Q: What does optPBE-vdW give for a (11-20)-oriented Y3Se2 surface (R-3m) (7.8-Å-thick slab) (remark: doubtful: it includes the strain energy of another functional's geometry)?
A: The E_surf is 1.04 J m⁻².

Task: estimate the r2SCAN result for Ba2PI (R-3m).
Answer: electron effective mass m* 0.47 m0